PBEsol+D3 predicts that CdCl2-type MgCl₂ (+5.4% shear strain between [1-100] and [11-20]) has a theoretical band gap of 5.4 eV. Experimentally, unstrained MgCl2 (R-3m) has a band gap of 9.2 eV.